DFT results

Within PET-MAD-S 1.6 (machine-learned potential), Cd$_{2}$Sn$_{2}$As$_{2}$BiSb (C2, #5) is found to have a polycrystalline shear wave velocity of 1.784 km/s and a Debye characteristic temperature from elastic data of 186.9 K.
ScHf$_{3}$Zr (Cm, #8) was studied in PET-OMAD-S (machine-learned potential), where its polycrystalline shear wave velocity equals 1.772 km/s and its Debye characteristic temperature from elastic data equals 212.2 K.
Within PET-OMat-S (machine-learned potential), HfZrTi2Ni4Ge4 (Pm) is found to have a polycrystalline shear wave velocity of 3.211 km/s and a Debye characteristic temperature from elastic data of 421.6 K.
Within PBEsol, TaNb$_{2}$Mn (Immm, #71) is found to have a polycrystalline shear wave velocity of 2.533 km/s and a Debye characteristic temperature from elastic data of 338.4 K.
ordered In$_{0.4}$Ga$_{0.4}$Al$_{0.2}$Sb (I-4m2, #119) was studied in r²SCAN, where its polycrystalline shear wave velocity equals 2.305 km/s and its Debye characteristic temperature from elastic data equals 241.7 K.
Within PET-MAD-S 1.6 (machine-learned potential), ordered Mg$_{0.5}$Cd$_{0.5}$Te$_{0.75}$S$_{0.25}$ (Pm, #6) is found to have a polycrystalline shear wave velocity of 1.464 km/s and a Debye characteristic temperature from elastic data of 150.5 K.
La2NbAsO8 (I-4m2) was studied in PBEsol, where its polycrystalline shear wave velocity equals 2.595 km/s and its Debye characteristic temperature from elastic data equals 348.8 K.
Within MACE-MPA-0+D3(BJ) (machine-learned potential), Mg$_{4}$S$_{5}$O$_{3}$ (R3, #146) is found to have a polycrystalline shear wave velocity of 3.342 km/s and a Debye characteristic temperature from elastic data of 453.4 K.
Within PBEsol, Na$_{2}$AgF$_{3}$ (Immm, #71) is found to have a polycrystalline shear wave velocity of 2.111 km/s and a Debye characteristic temperature from elastic data of 298.1 K.
ordered YAgSe$_{0.5}$S$_{1.5}$ (Cm, #8) was studied in PET-OMAD-S (machine-learned potential), where its polycrystalline shear wave velocity equals 2.055 km/s and its Debye characteristic temperature from elastic data equals 240.6 K.
Within PET-OMAD-S (machine-learned potential), Ag$_{3}$AuIn$_{8}$ (Pm-3m, #221) is found to have a polycrystalline shear wave velocity of 1.177 km/s and a Debye characteristic temperature from elastic data of 138.8 K.
Sr$_{2}$Ag$_{2}$AsPO$_{8}$ (Amm2, #38) was studied in Hartree-Fock, where its polycrystalline shear wave velocity equals 2.586 km/s and its Debye characteristic temperature from elastic data equals 345.5 K.